Relaxed structures from a DFT study of interstitial Si at the C core of the 90° Shockley partial in SiC (F-43m)

They can include metastable forms and reference structures, such as a clean host or a free molecule. Learned potentials proposed many of the starting structures, and made any amorphous part.

The defect in the dipole's cell (C288Si289, charge -1, net moment 1 μB), relaxed in r2SCAN:
577
Lattice="15.0888 -15.1411 0.0158 16.9147 15.1411 -0.0209 0 0 12.3218" pbc="T T T"
Si 17.455 -12.283 0.011
C 12.047 -10.409 0.009
C 17.393 -10.396 0.009
Si 13.829 -9.778 0.009
C 8.436 -7.883 0.014
C 13.822 -7.882 0.008
C 19.135 -7.868 0.005
Si 15.608 -7.253 0.008
C 15.646 -5.364 0.01
C 20.923 -5.385 0.007
Si 22.695 -4.798 0.008
Si 6.602 -4.69 0.01
Si 12.089 -4.719 0.004
Si 17.434 -4.731 0.01
C 27.894 -2.994 0.024
C 22.741 -2.929 0.009
C 6.529 -2.799 0.006
C 12.194 -2.827 0.005
C 17.532 -2.844 0.014
Si 2.881 -2.191 0.009
Si 14.032 -2.202 0.009
Si 19.325 -2.209 0.015
C 2.625 -0.305 0.031
C 14.284 -0.32 0.011
C 19.523 -0.322 0.028
Si 0.818 0.322 0
Si 16.08 0.319 0.006
Si 21.329 0.302 0.035
Si 27.602 0.293 0.012
Si 6.053 0.364 0.017
C 16.267 2.206 0.008
C 21.603 2.191 0.032
C 27.242 2.189 0.03
C 11.068 2.341 -0.004
Si 18.065 2.844 0.012
Si 29.021 2.835 -0.005
Si 12.822 2.889 0.004
C 18.148 4.735 0.008
C 23.519 4.706 0.029
C 12.869 4.751 0.005
Si 25.333 5.32 0.002
Si 14.631 5.365 0.004
Si 19.942 5.365 0.013
C 9.341 7.231 -0.007
C 14.644 7.238 0.001
C 19.964 7.262 0.003
Si 11.112 7.826 0.013
Si 16.404 7.883 -0.003
Si 21.753 7.898 0.005
C 11.097 9.675 0.027
C 16.372 9.769 -0.011
C 21.733 9.798 -0.006
Si 12.85 10.301 0.007
Si 18.133 10.411 -0.012
Si 10.911 0.497 0.143
Si 23.453 2.786 0.075
C 25.353 -0.267 1.181
Si 8.811 0.505 1.169
C 13.052 -12.934 1.543
Si 14.812 -12.293 1.548
C 14.738 -10.402 1.548
C 20.032 -10.362 1.531
Si 16.505 -9.768 1.548
C 11.128 -7.881 1.548
C 16.493 -7.881 1.548
C 21.78 -7.876 1.537
Si 12.929 -7.253 1.55
Si 23.554 -7.286 1.544
Si 18.264 -7.246 1.547
C 18.296 -5.365 1.549
C 23.552 -5.435 1.548
C 7.551 -5.291 1.546
Si 9.368 -4.659 1.509
Si 20.074 -4.746 1.548
C 20.158 -2.861 1.549
C 9.412 -2.73 1.451
Si 27.012 -2.341 1.544
Si 11.338 -2.154 1.531
C 26.786 -0.463 1.51
C 22.174 -0.371 1.544
Si 30.207 0.31 1.514
C 3.262 2.233 1.533
C 13.642 2.21 1.546
C 8.446 2.318 1.468
Si 4.983 2.909 1.517
Si 10.198 2.943 1.527
C 15.495 4.727 1.545
C 26.232 4.683 1.546
C 10.22 4.79 1.539
Si 6.699 5.408 1.508
Si 11.992 5.368 1.544
Si 17.272 5.367 1.547
C 17.294 7.257 1.539
Si 13.761 7.849 1.545
Si 19.072 7.897 1.541
C 13.738 9.713 1.547
C 19.047 9.792 1.532
Si 15.476 10.387 1.53
Si 20.824 10.438 1.533
C 15.394 12.273 1.519
Si 17.126 12.931 1.521
C 16.918 14.821 1.521
Si 11.124 -9.8 1.552
Si 7.542 -7.225 1.557
C 12.967 -5.352 1.551
Si 25.304 -4.816 1.582
Si 14.773 -4.731 1.552
C 25.27 -2.942 1.62
C 3.833 -2.807 1.553
C 14.875 -2.839 1.557
Si 21.944 -2.266 1.552
Si 16.689 -2.204 1.555
Si 5.616 -2.139 1.567
C 5.344 -0.252 1.614
C 11.752 -0.303 1.595
C 16.892 -0.318 1.56
Si 3.488 0.348 1.562
Si 13.495 0.322 1.568
Si 18.693 0.321 1.557
C 18.925 2.21 1.561
C 24.327 2.178 1.647
Si 26.255 2.744 1.56
Si 15.419 2.842 1.55
Si 20.754 2.833 1.575
C 20.829 4.733 1.562
Si 22.64 5.35 1.572
C 11.998 7.225 1.55
C 22.661 7.269 1.55
Si 23.892 0.305 2.052
C 9.09 -0.276 2.896
Si 8.602 -2.102 3.023
C 29.372 -0.336 3.041
Si 27.548 0.28 3.014
Si 7.577 2.952 3.016
C 7.581 4.806 3.043
C 15.72 -12.922 3.088
Si 17.467 -12.281 3.092
C 12.054 -10.411 3.088
C 17.398 -10.397 3.088
Si 13.836 -9.777 3.088
Si 19.152 -9.754 3.082
C 8.439 -7.868 3.097
C 13.827 -7.882 3.088
C 19.137 -7.881 3.085
Si 15.611 -7.253 3.088
Si 20.902 -7.264 3.081
Si 10.236 -7.225 3.085
C 15.65 -5.364 3.089
C 20.914 -5.407 3.087
C 10.258 -5.297 3.073
Si 22.683 -4.831 3.086
Si 12.083 -4.703 3.091
Si 17.437 -4.732 3.089
Si 6.654 -4.63 3.092
C 22.689 -3.003 3.089
C 27.884 -2.927 3.087
C 12.164 -2.806 3.102
C 17.539 -2.846 3.091
C 6.651 -2.663 3.092
Si 2.879 -2.192 3.087
Si 14.022 -2.194 3.101
Si 19.332 -2.22 3.09
C 2.642 -0.302 3.088
C 14.28 -0.312 3.127
C 19.53 -0.33 3.087
Si 0.844 0.326 3.071
Si 10.861 0.344 3.096
Si 16.081 0.322 3.113
Si 21.327 0.27 3.076
C 11.011 2.233 3.063
C 16.27 2.208 3.094
C 21.639 2.17 3.122
C 27.257 2.177 3.068
C 5.822 2.357 3.07
Si 12.787 2.845 3.08
Si 18.067 2.848 3.098
Si 29.04 2.831 3.058
C 12.849 4.722 3.082
C 18.151 4.741 3.089
C 23.534 4.717 3.136
Si 14.621 5.349 3.084
Si 25.346 5.346 3.089
Si 9.345 5.403 3.072
Si 19.946 5.373 3.096
C 14.641 7.225 3.081
C 9.343 7.256 3.077
C 19.974 7.277 3.084
Si 11.114 7.85 3.084
Si 16.402 7.878 3.078
Si 21.768 7.919 3.085
C 11.101 9.708 3.093
C 16.375 9.764 3.07
C 21.765 9.841 3.074
Si 12.849 10.344 3.079
Si 18.134 10.409 3.07
C 18.043 12.297 3.061
Si 14.497 12.91 3.053
Si 24.368 -2.305 3.209
Si 6.018 0.507 3.215
Si 23.513 2.801 3.19
C 23.788 -0.48 3.813
Si 8.106 0.515 4.252
C 22.285 -0.486 4.479
C 26.784 -0.38 4.509
C 13.052 -12.933 4.622
Si 14.816 -12.295 4.628
C 14.739 -10.403 4.629
C 20.032 -10.357 4.632
Si 11.151 -9.773 4.629
Si 16.507 -9.769 4.629
C 11.142 -7.864 4.624
C 16.494 -7.882 4.629
C 21.784 -7.872 4.622
Si 23.554 -7.274 4.634
Si 7.541 -7.219 4.637
Si 12.938 -7.245 4.627
Si 18.265 -7.248 4.626
C 18.295 -5.37 4.629
C 23.556 -5.42 4.638
C 7.55 -5.29 4.633
C 12.976 -5.349 4.626
Si 20.071 -4.758 4.628
Si 25.317 -4.819 4.647
Si 9.366 -4.659 4.625
Si 14.781 -4.728 4.63
C 20.145 -2.886 4.633
C 3.817 -2.824 4.622
C 14.89 -2.841 4.632
C 9.404 -2.732 4.622
Si 21.919 -2.32 4.625
Si 26.991 -2.275 4.6
Si 16.705 -2.203 4.634
Si 5.582 -2.139 4.629
C 16.935 -0.318 4.641
Si 3.429 0.341 4.648
Si 18.741 0.319 4.637
Si 30.213 0.312 4.581
C 3.256 2.235 4.623
C 13.628 2.213 4.627
C 18.937 2.21 4.636
C 8.436 2.325 4.551
Si 15.413 2.841 4.628
Si 20.765 2.828 4.644
Si 26.349 2.824 4.629
Si 4.979 2.916 4.622
Si 10.192 2.902 4.6
C 15.492 4.724 4.624
C 20.831 4.733 4.636
C 26.28 4.73 4.619
C 10.216 4.767 4.608
Si 6.701 5.408 4.595
Si 11.986 5.363 4.619
Si 17.27 5.366 4.626
C 11.995 7.226 4.619
C 17.293 7.255 4.619
C 22.659 7.279 4.631
Si 13.759 7.852 4.616
Si 19.07 7.895 4.621
C 13.738 9.721 4.608
C 19.044 9.786 4.611
Si 15.479 10.388 4.606
Si 20.819 10.431 4.612
C 15.4 12.276 4.593
Si 17.133 12.931 4.599
C 16.933 14.825 4.592
C 25.3 -2.966 4.673
Si 11.295 -2.155 4.656
C 5.172 -0.277 4.683
C 11.567 -0.272 4.702
Si 13.426 0.334 4.659
C 24.567 2.167 4.725
Si 22.638 5.363 4.653
Si 25.038 0.272 4.917
C 7.828 -0.28 5.961
Si 27.608 0.261 6.028
C 27.882 -2.939 6.129
Si 8.323 -2.134 6.095
C 19.64 -0.329 6.14
C 29.4 -0.343 6.116
Si 21.526 0.272 6.117
C 27.276 2.163 6.149
C 5.874 2.262 6.147
Si 7.587 2.939 6.104
C 7.579 4.795 6.13
Si 9.345 5.39 6.148
C 16.378 9.768 6.148
Si 12.85 10.336 6.138
C 18.048 12.299 6.144
Si 14.496 12.9 6.127
C 15.715 -12.922 6.173
Si 17.461 -12.279 6.175
C 12.056 -10.409 6.171
C 17.398 -10.391 6.171
Si 13.838 -9.775 6.172
Si 19.15 -9.735 6.165
C 8.441 -7.867 6.175
C 13.827 -7.878 6.169
C 19.143 -7.862 6.166
Si 15.613 -7.25 6.17
Si 10.241 -7.234 6.165
Si 20.913 -7.244 6.164
C 15.652 -5.36 6.171
C 20.94 -5.371 6.17
C 10.274 -5.322 6.152
Si 22.716 -4.772 6.183
Si 6.602 -4.687 6.173
Si 12.093 -4.714 6.166
Si 17.442 -4.728 6.171
C 22.777 -2.888 6.187
C 6.529 -2.797 6.168
C 12.197 -2.823 6.166
C 17.549 -2.841 6.174
Si 2.886 -2.19 6.172
Si 14.036 -2.199 6.171
Si 19.354 -2.212 6.171
C 2.634 -0.303 6.197
C 14.289 -0.317 6.174
Si 0.833 0.325 6.171
Si 16.089 0.321 6.168
Si 6.055 0.367 6.179
C 16.268 2.208 6.168
C 21.683 2.174 6.156
C 11.066 2.342 6.155
Si 18.067 2.846 6.169
Si 23.546 2.773 6.213
Si 29.048 2.832 6.152
Si 12.82 2.89 6.163
C 18.147 4.737 6.167
C 23.542 4.703 6.182
C 12.868 4.752 6.16
Si 25.347 5.347 6.16
Si 14.631 5.364 6.161
Si 19.941 5.366 6.17
C 9.344 7.245 6.155
C 14.647 7.235 6.154
C 19.964 7.264 6.163
Si 11.115 7.839 6.159
Si 16.406 7.883 6.156
Si 21.752 7.904 6.166
C 11.103 9.694 6.164
C 21.732 9.803 6.156
Si 18.137 10.411 6.15
Si 24.561 -2.324 6.27
Si 10.909 0.498 6.305
C 25.13 -0.51 6.638
Si 8.811 0.506 7.331
C 26.635 -0.523 7.354
C 9.412 -2.73 7.612
C 8.445 2.318 7.629
C 13.053 -12.936 7.708
Si 14.813 -12.294 7.713
C 14.738 -10.402 7.712
C 20.032 -10.36 7.694
Si 11.128 -9.8 7.712
Si 16.506 -9.767 7.711
C 11.131 -7.881 7.707
C 16.496 -7.879 7.709
C 21.779 -7.874 7.701
Si 12.931 -7.252 7.711
Si 23.55 -7.285 7.712
Si 7.543 -7.224 7.719
Si 18.268 -7.241 7.708
C 12.97 -5.35 7.711
C 18.305 -5.359 7.71
C 23.553 -5.433 7.721
C 7.551 -5.29 7.709
Si 25.322 -4.87 7.74
Si 9.369 -4.658 7.671
Si 14.777 -4.728 7.712
Si 20.084 -4.734 7.712
C 3.832 -2.807 7.717
C 14.883 -2.837 7.716
C 20.179 -2.85 7.715
Si 27.005 -2.354 7.671
Si 11.339 -2.153 7.692
Si 16.703 -2.202 7.711
Si 21.969 -2.236 7.731
Si 5.615 -2.139 7.731
C 16.933 -0.317 7.703
C 22.245 -0.348 7.722
Si 3.489 0.349 7.728
Si 13.496 0.323 7.727
Si 18.76 0.317 7.686
Si 30.189 0.308 7.673
C 3.263 2.234 7.697
C 13.642 2.213 7.705
C 18.944 2.207 7.699
Si 26.268 2.75 7.691
Si 15.419 2.844 7.708
Si 20.774 2.821 7.701
Si 4.983 2.91 7.68
Si 10.197 2.942 7.687
C 15.494 4.728 7.704
C 20.834 4.727 7.704
C 26.239 4.685 7.689
C 10.219 4.787 7.697
Si 6.698 5.409 7.671
Si 11.992 5.363 7.697
Si 17.271 5.367 7.706
Si 22.641 5.353 7.715
C 11.999 7.217 7.695
C 17.293 7.257 7.7
C 22.661 7.272 7.704
Si 13.76 7.845 7.689
Si 19.071 7.896 7.701
C 13.738 9.708 7.674
C 19.046 9.791 7.695
Si 15.475 10.385 7.684
Si 20.824 10.439 7.695
C 15.392 12.271 7.67
Si 17.123 12.93 7.679
C 16.906 14.821 7.677
C 25.318 -3.048 7.78
C 5.344 -0.252 7.776
C 11.753 -0.302 7.755
C 24.386 2.133 7.787
Si 24.09 0.227 7.93
Si 27.413 0.272 8.969
C 9.089 -0.277 9.057
C 17.396 -10.396 9.25
Si 19.151 -9.752 9.244
C 13.823 -7.885 9.249
C 19.138 -7.876 9.247
Si 15.609 -7.254 9.249
Si 20.904 -7.256 9.245
Si 10.232 -7.234 9.245
C 15.651 -5.364 9.25
C 10.257 -5.303 9.233
Si 17.44 -4.728 9.25
C 27.901 -2.995 9.199
Si 2.872 -2.194 9.249
Si 8.602 -2.103 9.185
C 2.631 -0.303 9.249
C 19.554 -0.321 9.241
C 29.295 -0.349 9.165
Si 0.827 0.323 9.233
Si 21.36 0.304 9.244
C 11.011 2.232 9.223
C 16.276 2.208 9.247
C 27.232 2.18 9.188
C 5.821 2.354 9.231
Si 12.787 2.845 9.24
Si 18.075 2.842 9.244
Si 29.015 2.818 9.217
Si 7.576 2.947 9.177
C 12.847 4.722 9.241
C 18.153 4.737 9.244
C 7.577 4.799 9.204
Si 25.337 5.323 9.242
Si 9.342 5.39 9.232
Si 14.619 5.35 9.242
Si 19.949 5.367 9.246
C 9.34 7.237 9.237
C 14.635 7.227 9.237
C 19.975 7.272 9.241
Si 11.119 7.808 9.239
Si 16.399 7.877 9.238
Si 21.768 7.916 9.243
C 11.113 9.64 9.243
C 16.368 9.764 9.23
C 21.764 9.838 9.235
Si 12.854 10.295 9.214
Si 18.128 10.408 9.231
C 18.035 12.296 9.222
Si 14.479 12.898 9.201
C 15.714 -12.924 9.252
Si 17.462 -12.282 9.256
C 12.044 -10.42 9.25
Si 13.828 -9.782 9.251
C 8.438 -7.882 9.256
C 20.922 -5.388 9.252
Si 22.692 -4.799 9.261
Si 12.081 -4.706 9.251
Si 6.654 -4.633 9.255
C 22.733 -2.939 9.271
C 12.165 -2.808 9.261
C 17.544 -2.842 9.251
C 6.65 -2.665 9.254
Si 24.494 -2.377 9.321
Si 14.025 -2.194 9.258
Si 19.341 -2.207 9.25
C 14.29 -0.312 9.28
Si 10.861 0.343 9.256
Si 16.096 0.32 9.258
C 21.62 2.194 9.261
Si 23.472 2.805 9.297
C 23.522 4.715 9.265
Si 6.017 0.505 9.378
C 24.643 -0.547 9.484
Si 8.106 0.512 10.414
Si 26.255 -0.452 10.685
Si 30.143 0.304 10.729
C 8.436 2.32 10.712
C 16.895 14.825 10.744
C 13.023 -12.939 10.783
Si 14.797 -12.303 10.789
C 14.731 -10.409 10.791
C 20.026 -10.364 10.793
Si 11.12 -9.81 10.79
Si 16.501 -9.772 10.79
C 11.126 -7.888 10.784
C 16.491 -7.883 10.79
C 21.771 -7.89 10.782
Si 12.927 -7.258 10.788
Si 23.539 -7.305 10.791
Si 7.541 -7.23 10.796
Si 18.263 -7.246 10.787
C 23.533 -5.467 10.796
C 12.969 -5.358 10.786
C 18.296 -5.364 10.79
C 7.55 -5.297 10.793
Si 25.308 -4.935 10.8
Si 9.365 -4.664 10.785
Si 14.776 -4.733 10.789
Si 20.072 -4.74 10.791
C 25.296 -3.147 10.807
C 20.152 -2.858 10.797
C 3.813 -2.827 10.783
C 14.885 -2.844 10.791
C 9.404 -2.735 10.782
Si 27.028 -2.517 10.769
Si 11.295 -2.157 10.816
Si 16.699 -2.205 10.791
Si 21.93 -2.246 10.801
Si 5.579 -2.141 10.789
C 22.082 -0.354 10.822
C 5.168 -0.28 10.843
C 16.925 -0.321 10.794
Si 3.423 0.338 10.807
Si 13.43 0.334 10.815
Si 18.725 0.318 10.791
C 3.253 2.231 10.784
C 13.631 2.213 10.786
C 18.927 2.209 10.793
Si 26.254 2.699 10.787
Si 15.417 2.839 10.785
Si 20.745 2.835 10.801
Si 4.975 2.911 10.782
Si 10.192 2.896 10.761
C 15.492 4.725 10.784
C 20.826 4.735 10.794
C 26.233 4.658 10.779
C 10.215 4.759 10.769
Si 6.694 5.396 10.755
Si 11.986 5.354 10.784
Si 17.272 5.363 10.784
Si 22.633 5.356 10.803
C 11.994 7.212 10.788
C 17.291 7.253 10.779
C 22.658 7.272 10.787
Si 13.755 7.844 10.78
Si 19.069 7.89 10.78
C 13.731 9.71 10.773
C 19.041 9.783 10.771
Si 15.469 10.386 10.768
Si 20.817 10.427 10.773
C 15.382 12.276 10.754
Si 17.116 12.932 10.758
C 11.57 -0.273 10.86
Si 23.861 0.239 10.906
C 24.329 2.128 10.853
C 7.828 -0.282 12.123
C 24.905 -0.587 12.153
C 15.708 -12.925 12.33
Si 19.145 -9.74 12.325
Si 20.904 -7.254 12.322
Si 10.235 -7.245 12.325
C 10.271 -5.33 12.313
Si 24.516 -2.408 12.31
Si 8.322 -2.136 12.255
C 29.398 -0.348 12.298
C 5.873 2.258 12.306
Si 7.586 2.935 12.265
C 7.577 4.788 12.289
Si 9.344 5.381 12.309
C 18.041 12.299 12.302
Si 14.488 12.896 12.299
